Calculated properties

With mBEEF, we obtain for W2Pd2TiHf in Imm2 a calculated E_g of 0.00 eV.
Calculations on AuYOS in Cmme with TASK yield a calculated E_g of 1.27 eV.
With DD-PBE0, we obtain for BiTlAg2I4Br2 in P1 a calculated E_g of 3.23 eV.
Calculations on MgLiN3O6 in R3m with PBE0 yield a calculated E_g of 4.99 eV.
Calculations on NiIr4Si2 in R-3m (+4.5% biaxial strain in the (0001) plane) with HSE yield a calculated E_g of 0.00 eV.
With HSE, we obtain for SnPb3O6 in R-3 (at 1.5 GPa) a calculated E_g of 1.81 eV.
With DFT-LDA, we obtain for A15 SnV3 (-0.5% biaxial strain in the (001) plane) a calculated E_g of 0.00 eV. Experimentally, unstrained SnV3 (A15, Pm-3n) has a band gap of 0 eV (a metal, no gap).
Calculations on GaKPH in P3m1 with HSE yield a calculated E_g of 2.79 eV.